Task: estimate the HSE result for Tl2HgS2 [P-1].
Answer: calculated band gap 1.39 eV

Q: What does r²SCAN+rVV10 give for the (011) surface of Zn2SiO4-III [Pnma]?
A: The surface energy γ is 1.03 J/m2.